DFT results

* sodalite-type Al<sub>6</sub>Ca<sub>4</sub>O<sub>13</sub>, Hg<sub>Al</sub> center, 1 out of 12: r²SCAN length of lattice vector a 8.797 Å, mean distance between the dopant and its 4 nearest neighbours 2.185 Å, relative change in mean atomic volume -0.408 %
* N<sub>2</sub>Sc<sub>3</sub>Zn [No. 194], In<sub>Zn</sub> center, 1 out of 8: PET-OMat-S (machine-learned potential) substitution energy E<sub>sub</sub> -0.66 eV